Calculated properties

L10 CoPt, transition: Curie
functional: r²SCAN linear response
Curie temperature TC in the mean-field approximation (linear-response method): 1327 K
θCW (linear response): 1327 K
energy width of the spin-wave dispersion from a linear-response (LR) calculation: 582 meV
linear-response spin-wave stiffness constant: 593 meV Å²

L12 TiCo₃, transition: Curie
functional: r²SCAN linear response
Curie temperature TC in the mean-field approximation (linear-response method): 1032 K
θCW (linear response): 1032 K
energy width of the spin-wave dispersion from a linear-response (LR) calculation: 750 meV
linear-response spin-wave stiffness constant: 1143 meV Å²